First-principles data

When the reaction Al(C2H5)2(EtCp)* → Al(C2H5)(EtCp)* + C2H5* on Al-terminated Ni2Al3(10-11) is calculated with rev-vdW-DF2, the Al-C distance in the transition state (breaking bond) is 3.59 Å, the magnitude of the transition state's imaginary frequency (rigid slab) is 26 cm-1, the net Bader charge on the adsorbate in the transition state is -2.34 e and the zero-point correction to the forward barrier is -0.07 eV.
When the reaction Al(C2H5)* → Al* + C2H5* on Al/Cu-terminated η2-CuAl(001) (axes b < c < a) is calculated with rev-vdW-DF2, the Al-C distance in the transition state (breaking bond) is 3.22 Å, the magnitude of the transition state's imaginary frequency (rigid slab) is 23 cm-1, the net Bader charge on the adsorbate in the transition state is -0.77 e and the zero-point correction to the forward barrier is -0.03 eV.